DFT results

V_O near the SiO2/4H-SiC interface, polar (0001) and (000-1) faces, 1.2 Å into the amorphous SiO2 from interface 2, the C face, (000-1), of 4H-SiC against SiO2, total charge 0, reaction: among the atoms of Si-Si + H2, a step that breaks H-H and forms Si-H and Si-H / RPBE (remark: one path at one site in one model; not checked against measurements) / formation energy of the initial state from the neutral site and gas-phase H2 0.12 eV / energy of the final state with respect to the neutral site plus free H2 -1.30 eV
near-interface oxygen vacancy in a-Al2O3/a-SiO2, 2.6 Å into the amorphous Al2O3 from interface 1, total charge 0, reaction: the O vacancy + H2 → 2 H on its cations / HISS (remark: one path at one site in one model; not checked against measurements) / formation energy of the initial state from the neutral site and gas-phase H2 1.01 eV / saddle-point energy relative to the neutral site and H2 at infinite separation 1.42 eV / energy of the final state with respect to the neutral site plus free H2 -1.21 eV
regular network Si-O bond near the interface of a-SiO2 with an a-Hf0.5Zr0.5O2 overlayer, 1.5 Å into the amorphous SiO2 from interface 1, total charge 0, reaction: Si-O + H2 → Si-H + H-O / hybrid DFT (HSE06) (remark: one path at one site in one model; not checked against measurements) / formation energy of the initial state from the neutral site and gas-phase H2 0.67 eV / saddle-point energy relative to the neutral site and H2 at infinite separation 1.37 eV / energy of the final state with respect to the neutral site plus free H2 0.37 eV
near-interface oxygen vacancy in a-La2O3/a-SiO2, 0.3 Å into the amorphous SiO2 from interface 1, total charge 0, reaction: the O vacancy + H2 → 2 H on its cations / r2SCAN+rVV10 (remark: one path at one site in one model; the H2 is bound to the site; the start is hardly a minimum; not checked against measurements) / formation energy of the initial state from the neutral site and gas-phase H2 0.29 eV
O vacancy near the interfaces of HfO2 over SiO2 on Si(110), 0.4 Å into the amorphous SiO2 from interface 3, the second interface of SiO2 with HfO2, total charge 0, reaction: Si-Si + H2 → Si-H + H-Si / HISS (remark: one path at one site in one model; the reactants have a lower arrangement; not checked against measurements) / formation energy of the initial state from the neutral site and gas-phase H2 0.34 eV
vacant O site near the boundary between non-crystalline HfO2 and non-crystalline SiO2 (model 2), 1.2 Å into the amorphous SiO2 from interface 1, total charge 0, reaction: Si-Si + H2 → Si-H + H-Si / RPBE (remark: one path at one site in one model; an end point may not be fully relaxed; may include a change elsewhere in the stack; not checked against measurements) / formation energy of the initial state from the neutral site and gas-phase H2 0.09 eV / saddle-point energy relative to the neutral site and H2 at infinite separation 2.71 eV
regular Ga-O bond in the near-interface region of SiO2 on the polar surfaces of GaN, 0.0 Å into the GaN from interface 1, the Ga face, (0001), of GaN against SiO2, total charge 0, reaction: Ga-O + H2 → Ga-H + H-O / r2SCAN+rVV10 (remark: one path at one site in one model; an end point may not be fully relaxed; not checked against measurements) / formation energy of the initial state from the neutral site and gas-phase H2 -0.14 eV / saddle-point energy relative to the neutral site and H2 at infinite separation -0.02 eV / energy of the final state with respect to the neutral site plus free H2 -0.96 eV
regular Si-N bond near the Si4O5N2/Si(001) interface, 0.9 Å into the Si from interface 1, total charge 0, reaction: Si-N + H2 → Si-H + H-N / HISS (remark: one path at one site in one model; not checked against measurements) / formation energy of the initial state from the neutral site and gas-phase H2 1.62 eV / saddle-point energy relative to the neutral site and H2 at infinite separation 3.26 eV / energy of the final state with respect to the neutral site plus free H2 0.74 eV